First-principles data

Within PBEsol, the band of the O-H stretch of weakly hydrogen-bonded OH bonded to Si (the lower in wavenumber of 2 such; 2 modes per cell) at the reacting site before the step O-H* + SiMe2(NMe2)2 → O-SiMe2(NMe2)* + HNMe2 on hydroxylated α-cristobalite SiO$_{2}$(101) (single silanols, 4.9 OH/nm²) (1.6 nm² cell) (remark: not checked against measurements) is found to have an infrared band strength per cell for out-of-plane polarisation of 28 km/mol.